Calculated properties

- LaTaN₂O in Pmc2₁, Ca incorporated on the La sublattice (Ca(La)) (8-fold site), sublattice concentration 1/8: r²SCAN+D3(BJ) ΔE_sub 2.69 eV